First-principles data

Compound; System; Method; Remark; Result
cyclo[CH(SiH)CHCHCHCH]* -> (Cp)* + SiH* on Si-terminated Mo3Si(110); -; RPBE//rev-vdW-DF2; not checked against measurements; reaction energy at infinite separation of the adsorbed species 0.15 eV
Cu2O(100) with 5.6 bridging OH/nm² (model of native copper oxide); "reaction [C5H7O2]* + Ru(tmm)(CO)3 → [C5H7O2]Ru(tmm)(CO)2* + CO (Ru(tmm)(CO)3 = tricarbonyl(trimethylenemethane)ruthenium) at a full inhibitor layer of acetylacetone (enol) (bound by Hacac + OH* → C5H7O2* + H2O; 2.8 per nm²), 1.43 nm² cell"; r2SCAN+rVV10; "not checked against measurements; the separated products may be too high"; ΔE, separated reactants → separated products 1.22 eV
CH2NH2* → CH2* + NH2* on Rh(111); -; rev-vdW-DF2; not checked against measurements; reaction energy at infinite separation of the adsorbed species 0.06 eV
amorphous Si3N4 with 4.3 NH2 and 4.3 NH per nm²; "reaction N-H* + HfCp(NMe2)3 → N-Hf(C5H5)(NMe2)2* + HNMe2 (HfCp(NMe2)3 = (cyclopentadienyl)tris(dimethylamido)hafnium) at a full inhibitor layer of hexafluoroacetylacetone (enol) (bound by Hhfac + NH2* → C5HO2F6* + NH3; 1.7 per nm²), 1.16 nm² cell"; rev-vdW-DF2//r2SCAN+rVV10; "not checked against measurements; its edge-sharing tetrahedra may be unusually reactive; one patch of a glass that a learned potential made; the separated products may be too high; the slab has a lower form"; ΔE, separated reactants → separated products 1.20 eV